{"compound": "bare Ge(100), with buckled dimers (p(2×2))", "system": "surface Ge atom (bonded to 2 Ge, and to O of the adsorbate; 0.2 Å above the adsorbate-free surface's top heavy atom) beside reacted N2O (split into N2 (with no bond to the surface) and O (on Ge)), coverage 0.78 per nm²", "method": "r2SCAN+rVV10", "remark": "other products may be lower", "bond length Ge-Ge [Å]": 2.59, "bond length Ge-O (to the adsorbate) [Å]": 1.85}